Computed values

YbOCl (R-3m) was studied in rVV10 (remark: 4f levels left out), where its density of states within about 0.2 eV of the Fermi level equals 3.995 states/eV per atom.
Within GGA-PBEsol, Nb2RuAg (P4/mmm) is found to have a density of states within about 0.2 eV of the Fermi level of 0.803 states/eV per atom, a mean Fermi velocity of 4.831 10⁵ m/s, a shear modulus (Hill average) of 80.92 GPa, a Young's modulus (Hill average) of 215.5 GPa, an elastic constant C11 of 260.1 GPa and an elastic constant C12 of 194.9 GPa.
NaIrS2 (P-3m1) was studied in LDA (VWN), where its hole mass (harmonic mean over directions) equals 0.882 m_e.
Within SCAN, PtPd5 (P-6m2) (same cell size and shape as PtAg5) is found to have a density of states within about 0.2 eV of the Fermi level of 2.366 states/eV per atom.
CuSi2P3 (Imm2) was studied in MS-PBEl (remark: doubtful: it includes the strain energy of another functional's geometry), where its formation energy equals -0.20 eV per atom.
Within r²SCAN, TaNbCo2SiGe (I-4) is found to have a volume of 14.9 Å³ per atom.
Within GGA-PBEsol, Li2MgSnSe3S (P1) is found to have a volume of 24.5 Å³ per atom.
CrAlF6 (R-3) was studied in RPA@r²SCAN, where its formation energy equals -3.36 eV per atom.
Within HSE, Mn2Pb (P6_3/mmc) is found to have a magnetic moment of 2.97 μB per atom.
In5P2AsSb2 (R3m) was studied in r²SCAN, where its lowest optical phonon at the zone centre (negative if imaginary) equals 28.35 cm⁻¹.
Within GGA-PBEsol, BaPdO3 (P6322) (remark: without LO-TO splitting) is found to have a highest zone-center phonon of 605 cm⁻¹.
Within LDA, ZrMo2SiC4 (P3m1) ((10-10) plane strained biaxially by -0.5%) is found to have a density of states within about 0.2 eV of the Fermi level of 0.346 states/eV per atom.